formula & system & theory & remark & result \\
\hline
Si0.5Ge0.5(100)-(2×1), with one Cl on each dimer atom & etch step (*Ge)(*Si)(*SiCl)GeCl + H(g) → (*Ge)(*SiCl)GeHCl + *Si• (H• breaking the Ge-Si back bond, from the Ge side), at a site with one Ge that starts bonded to Cl at 2.16, Si at 2.41, Si at 2.47 and Ge at 2.44 Å, whose 2.41 Å bond breaks, 1.22 nm² cell & HSE06-D3(BJ)//r2SCAN+rVV10 & not checked against measurements; one random arrangement of the alloy; other bonds change too & relative energy of the product (separated reactants = 0) -0.77 eV \\
the reaction TaCp(NH)(CO)2* → TaCp(CO)2* + NH* on N-terminated ε-TaN(10-11) & - & rev-vdW-DF2 & this method puts whole depositions too far uphill; a pose with a barely broken bond is lower & reaction energy with each species adsorbed separately -0.22 eV \\